Simulation summary

## ZnO (space group P42/mnm), N substituting for O, 1 in 16
RPBE results
calculated widest DOS gap near the Fermi level EF: 1.032 eV
calculated HOMO-LUMO energy gap ΔEHL: 0.000 eV
measured: undoped ZnO (hexagonal): band gap 3.3 eV (4 K, direct)

## monoclinic Cu₂ZnSnSSe₃ (space group Cm), arsenic atom occupying a selenium lattice site (site 1 of 2), 1 of 12 replaced
DFT (PBEsol) results
unit-cell edge length a: 7.897 Å
length of lattice vector b: 7.881 Å
lattice constant c: 6.853 Å
average distance from the dopant site to its 4 nearest neighbors: 2.424 Å
per-atom volume change ΔV/V0: -0.101 %

## orthorhombic ZrTi₂N₃ (001) surface (space group Immm), thickness t = 18.6 Å
PET-MAD-S 1.6 (machine-learned potential) results
surface energy per unit area: 3.13 J/m²

## trigonal B₂NP (space group P3m1), neutral nitrogen antisite on the phosphorus site, 36-atom host supercell, chemical potentials taken from the elemental phases
DFT (PBEsol) results
formation energy E_f: -1.89 eV